First-principles data

formula & space group & system & method & result \\
\hline
ordered GeTe$_{0.75}$Se$_{0.25}$ & R3m & Se(3d5/2) photoemission peak & DFT-HSE06 & E$_B$ measured from E$_{VBM}$ 53.64 eV \\
scheelite-type CaWO$_4$ & - & Ca(2p3/2) photoemission peak & DFT-HSE06 & E$_B$ measured from E$_{VBM}$ 342.80 eV \\
ZnSnSb$_2$ & I$\bar{4}$2d & Zn(2p3/2) photoemission peak & DFT-HSE06 & E$_B$ measured from E$_{VBM}$ 1018.92 eV \\
MgIn2GeN4 & I-42m & Mg 2p core level, reference: magnesium, in space group 194 & DFT-r2SCAN & E$_B$ measured from E$_{VBM}$ 48.19 eV; core-level shift -1.31 eV; initial-state term of the binding energy shift ΔE$_B$ -2.86 eV; final-state relaxation component of ΔBE 1.55 eV \\
Ba$_2$WO$_5$ & Pnma & Ba(3d5/2) photoemission peak & DFT-HSE06 & E$_B$ measured from E$_{VBM}$ 773.29 eV \\
beta-NaFeO2-type ZnGeN$_2$ & - & Zn(2p) photoemission peak, reference: zinc, in space group 194 & DFT-r2SCAN & E$_B$ measured from E$_{VBM}$ 1020.09 eV; core-level shift -1.71 eV; initial-state term of the binding energy shift ΔE$_B$ -3.15 eV; final-state relaxation component of ΔBE 1.45 eV \\
ZnInGaO$_4$ & Cmcm & Ga(2p) photoemission peak, reference: gallium, in space group 64 & DFT-r2SCAN & E$_B$ measured from E$_{VBM}$ 1115.68 eV; core-level shift -0.72 eV; initial-state term of the binding energy shift ΔE$_B$ -2.76 eV; final-state relaxation component of ΔBE 2.03 eV \\
pyrochlore Y$_2$Ge$_2$O$_7$ & - & Ge(3d) photoemission peak, reference: germanium, in space group 227 & DFT-r2SCAN & E$_B$ measured from E$_{VBM}$ 28.56 eV; core-level shift -0.80 eV; initial-state term of the binding energy shift ΔE$_B$ -1.69 eV; final-state relaxation component of ΔBE 0.89 eV \\
Na$_2$Si$_3$O$_7$·H$_2$O & P2$_1$/c & Si(2p) photoemission peak, reference: silicon, in space group 227 & DFT-r2SCAN & E$_B$ measured from E$_{VBM}$ 100.15 eV; core-level shift 1.36 eV; initial-state term of the binding energy shift ΔE$_B$ -1.36 eV; final-state relaxation component of ΔBE 2.72 eV \\
ordered Ba$_{0.75}$Sr$_{0.25}$TiO$_3$ & I4mm & O(1s) photoemission peak & DFT-HSE06 & E$_B$ measured from E$_{VBM}$ 526.39 eV \\
galena (PbS) & - & Pb(4f) photoemission peak, reference: lead, in space group 225 & DFT-r2SCAN & E$_B$ measured from E$_{VBM}$ 137.43 eV; core-level shift 0.53 eV; initial-state term of the binding energy shift ΔE$_B$ -0.29 eV; final-state relaxation component of ΔBE 0.83 eV \\
ordered MgSn$_{0.5}$Ge$_{0.5}$P$_2$ & I$\bar{4}$ & Ge(3d5/2) photoemission peak & DFT-HSE06 & E$_B$ measured from E$_{VBM}$ 28.97 eV \\